[PET-OMat-S (machine-learned potential)] Gd2CoTiO6 in Fm-3m: mean atomic volume = 11.5 Å³/atom
[PBE+D4] GaSe (gallium selenide), freestanding sheet: ionisation energy = 5.84 eV
[PBEsol] AlInGa2P3As in Imm2: total energy with respect to the Pm-ordered phase = -0.252 meV/atom
[PBEsol] Zn2SiO4 (zinc silicate) in I-42d, uniaxial [001] strain of +1.2%: average transverse strain = -0.500 %
[PBE] antifluorite rubidium sulfide, ε_biax = -2% in the (001) plane: calculated direct gap E_g,dir = 2.423 eV
[PET-MAD-S 1.6+D3(BJ) (machine-learned potential)] wurtzite copper(I) bromide: E_form = -0.43 eV per atom [experiment: CuBr (sphalerite, F-43m): formation enthalpy -104.6 kJ/mol]
[PBE+D3(BJ)] BiSbSe2Te in R3m: polycrystalline shear modulus in the Voigt-Reuss-Hill approximation = 25.16 GPa, Young's modulus E in the Hill approximation = 62.37 GPa, elastic tensor component C11 = 86.34 GPa, elastic tensor component C12 = 22.07 GPa, elastic tensor component C13 = 26.35 GPa, elastic tensor component C33 = 48.52 GPa
[r²SCAN] ordered SnSe0.75S0.25 in Pm-3m: speed of sound (longitudinal, polycrystalline) = 4.103 km/s, transverse sound velocity v_t of the polycrystalline aggregate = 2.317 km/s, Θ_D (elastic) = 257.5 K